Computed values

According to r2SCAN meta-GGA, BeSiO3 (I-42d) has a ρ_calc of 2.77 g cm⁻³, a decomposition energy (negative if stable) of 104 meV/atom and an atomization energy per atom of 6.31 eV/atom.
According to r²SCAN+U, nickel orthotitanate (Cmmm, orthorhombic) has a ρ_calc of 5.17 g cm⁻³ and a decomposition energy (negative if stable) of 99 meV/atom.
At the r2SCAN meta-GGA level, As2 Ba1 Mn1 Ru1 (P4/nmm, tetragonal) shows a ρ_calc of 6.56 g cm⁻³, an atomization energy per atom of 4.36 eV/atom and a DOS(EF) of 0.241 per eV per atom.
At the GGA-PBE level, Fe1 Rh2 Ti1 (Fm-3m, cubic) shows a ρ_calc of 9.08 g cm⁻³, a decomposition energy (negative if stable) of 111 meV/atom, an atomization energy per atom of 5.85 eV/atom and a DOS(EF) of 1.59 per eV per atom.